With dielectric-dependent r2SCAN hybrid on r2SCAN geometries, we obtain for Co on Ga's site at the perfect basal screw dislocation in GaN in P63mc (Burgers vector 1/3⟨11-20⟩, line along ⟨11-20⟩, core structure: shuffle set, in the middle of a six-membered ring, one defect per 12.7 Å of line) (remark: the same calculation in r2SCAN missed its lab check in Si) a binding energy to the dislocation (positive if they attract, charge -1) of 0.71 eV.
With HSE06 on r2SCAN geometries, we obtain for Si on P's site at the In core of the 30° Shockley partial in InP in F-43m (Burgers vector 1/6⟨112⟩, line along ⟨110⟩, glide plane (111), core structure: glide set, with its core atoms paired along the line, one defect per 16.7 Å of line) (remark: the same calculation in r2SCAN missed its lab check in Si; includes the potential of a charged line, which depends on the cell) a binding energy to the dislocation (positive if they attract, Fermi level 0.83 eV above the valence band) of 0.66 eV and a binding energy to the dislocation (positive if they attract, Fermi level 1.33 eV above the valence band) of 0.15 eV.
Calculations on interstitial Ga at the perfect 60° dislocation in Si in Fd-3m (Burgers vector 1/2⟨110⟩, line along ⟨110⟩, glide plane (111), core structure: glide set, with a 5/7 ring and its core atoms paired along the line, one defect per 15.4 Å of line) with dielectric-dependent r2SCAN hybrid on r2SCAN geometries (remark: the same calculation in r2SCAN missed its lab check) yield a binding energy to the dislocation (positive if they attract, charge +1) of 1.71 eV.
With HSE06 on r2SCAN geometries, we obtain for substitutional P on the As site at the Ga-core 30° Shockley partial in cubic GaAs in F-43m (Burgers vector 1/6⟨112⟩, line along ⟨110⟩, glide plane (111), core structure: glide set, with its core atoms paired along the line, one defect per 16.0 Å of line) (remark: the same calculation in r2SCAN missed its lab check in Si) a binding energy to the dislocation (positive if they attract, Fermi level 0.42 eV above the valence band) of 0.10 eV and a binding energy to the dislocation (positive if they attract, Fermi level 1.27 eV above the valence band) of 0.08 eV.